First-principles data

## TlGeI<sub>3</sub> [Cmcm, No. 63]
PET-MAD-S 1.6 (machine-learned potential) results
remark: without LO-TO splitting
highest Γ-point phonon frequency: 131 cm-1